NiSi₂ (110) deposited on TiPtGe (110)
functional: r2SCAN+rVV10
remark: this method failed a lab check: work of separation
work of interfacial separation: 2.59 J/m²

K₂O (110)/HgCdTe₂ (001) [zincblende (100)] heterostructure
functional: r2SCAN+rVV10 with HSE06 band edges
VBO (K₂O − HgCdTe₂): -0.16 eV
CBO (K₂O − HgCdTe₂): 2.62 eV